First-principles data

Within PBEsol, monoclinic ScInNb2O8 (P2_1) ((2+2) SL) is found to have a low-frequency dielectric constant of 75.
YBiO3 (P3m1) (1 + 1 superlattice) was studied in PBEsol, where its low-frequency dielectric constant equals 36.